Calculated properties

Compound; System; Functional; Remark; Log10 of the forward rate constant in s⁻¹ (200 °C); Log10 of the forward rate constant in s⁻¹ (300 °C); Log10 of the forward rate constant in s⁻¹ (400 °C); Log10 of the backward rate constant in s⁻¹ (300 °C, per site at unit coverages); Log10 of the reaction probability per collision from the gas (300 °C)
reaction Al(acac)(CH3)2* → Al(CH3)2* + acac* on Mo(110); acac: acetylacetonate; harmonic transition-state theory on rev-vdW-DF2; this method missed its lab check on barriers; 9.0; 9.8; 10.4; 11.7; 0.0